DFT results

When a defect pair of a silicon dopant on a zirconium site and a strontium dopant on a zirconium site (Si_Zr–Sr_Zr) in baddeleyite (ZrO2) is calculated with HSE (remark: some electrons of Si_Zr(-2) may be the host's own; a level of Si_Zr–Sr_Zr may be missing), the binding energy (positive if they attract) (Fermi level at the conduction band's bottom) is -0.06 eV.

When N on O's site next to a vacancy of O in alpha-quartz SiO2 [P3221] is calculated with HSE, the binding energy (positive if they attract) (Fermi level at mid-gap) is 0.15 eV and the binding energy (positive if they attract) (Fermi level at the conduction band's bottom) is 0.10 eV.

When a defect pair of a chlorine dopant on an oxygen site and a hafnium dopant on an aluminum site (Cl_O–Hf_Al) in sapphire (Al2O3) is calculated with PBE0 (remark: the host may rearrange around Cl_O–Hf_Al(-2); the host may rearrange around Cl_O(-1)), the binding energy (positive if they attract) (Cl_O(-1) + Hf_Al(-1) → Cl_O–Hf_Al(-2)) is 1.75 eV.

We ran PBE0 on a defect pair of an oxygen monovacancy and an oxygen monovacancy (V_O–V_O) in beta-Ga2O3 and found that its binding energy (positive if they attract) (v_O(0) + v_O(+2) → v_O–v_O(+2)) is 0.51 eV and its binding energy (positive if they attract) (v_O(0) + v_O(0) → v_O–v_O(0)) is 0.14 eV.

When Cl on S's site next to Re on W's site in 2H-WS2 [P63/mmc] is calculated with HSE (remark: the donor level of Re_W is probably too deep), the binding energy (positive if they attract) (Fermi level at mid-gap) is 0.41 eV.

We ran HSE on a defect pair of a magnesium dopant on an aluminum site and an aluminum monovacancy (Mg_Al–V_Al) in rhombohedral perovskite AlLaO3 (remark: a level of Mg_Al–v_Al may be missing) and found that its binding energy (positive if they attract) (Fermi level at mid-gap) is -0.56 eV and its binding energy (positive if they attract) (Fermi level at the conduction band's bottom) is -0.56 eV.

When a defect pair of a substitutional arsenic atom and a substitutional phosphorus atom (As_C–P_C) in cubic diamond (C) is calculated with r²SCAN, the binding energy (positive if they attract) (As_C(+1) + P_C(+1) → As_C–P_C(+2)) is -2.90 eV.

We ran HSE on a defect pair of a lithium dopant on a beryllium site and a lithium dopant on a beryllium site (Li_Be–Li_Be) in wurtzite BeO and found that its binding energy (positive if they attract) (between neutral defects) is 0.49 eV.

When C on N's site next to a vacancy of N in h-BN [P63/mmc] is calculated with HSE (remark: C_N–v_N(0) is lower with its parts further apart), the binding energy (positive if they attract) (Fermi level at mid-gap) is 1.55 eV and the binding energy (positive if they attract) (between neutral defects) is 2.47 eV.

We ran r²SCAN on Ba on Hf's site next to C on O's site in monoclinic HfO2 [P21/c] (remark: Ba_Hf–C_O(-2) is lower with its parts further apart) and found that its binding energy (positive if they attract) (Ba_Hf(-2) + C_O(0) → Ba_Hf–C_O(-2)) is 1.49 eV.

When a defect pair of a substitutional gallium atom and a substitutional indium atom (Ga_Ge–In_Ge) in diamond-cubic Ge [Fd-3m] is calculated with HSE, the binding energy (positive if they attract) (Ga_Ge(-1) + In_Ge(-1) + 2 h⁺ → Ga_Ge–In_Ge(0)) is -0.07 eV, the binding energy (positive if they attract) (Ga_Ge(-1) + In_Ge(-1) + h⁺ → Ga_Ge–In_Ge(-1)) is -0.20 eV and the binding energy (positive if they attract) (Ga_Ge(-1) + In_Ge(-1) → Ga_Ge–In_Ge(-2)) is -0.59 eV.

We ran HSE on a defect pair of a phosphorus dopant on a germanium site and an yttrium dopant on a germanium site (P_Ge–Y_Ge) in quartz-type GeO2 (remark: the host may rearrange around P_Ge–Y_Ge(+2); Y_Ge can rearrange into a lower defect; the host may rearrange around Y_Ge(+2); a lower state of Y_Ge(+2) may be missing) and found that its binding energy (positive if they attract) (Fermi level at the host's own trapped hole's level) is -0.20 eV.